DFT results

Crystal & Space group & Case & Theory & Remark & Formation energy [eV] \\
\hline
Sn3Ge2Si11 & Cm & neutral Sn-on-Ge antisite (next to 1 Si and 3 Sn), 48-atom cell, from the pure elements & PET-OMat-S (machine-learned potential) & - & 0.64 \\
baddeleyite (ZrO$_2$) & - & neutral zirconium vacancy (V$_{\mathrm{Zr}}$), 24-atom cell, O-rich & DFT (PBEsol) & doubtful & 6.04 \\